Computed values

| Crystal | Symmetry | Theory | Volume [Å³/atom] |
|---|---|---|---|
| MoPt3 | P6_3/mmc, no. 194 | HSE | 15.0 |